{"compound": "W4Mo", "space_group": "I4/m", "system": "(100) surface, 10.6 Å film", "method": "HISS", "calculated band gap [eV]": 0.0}
{"compound": "CoCu8 (001) surface", "space_group": "No. 139", "system": "7.1 Å thin film", "method": "HSE12s", "calculated band gap [eV]": 0.0}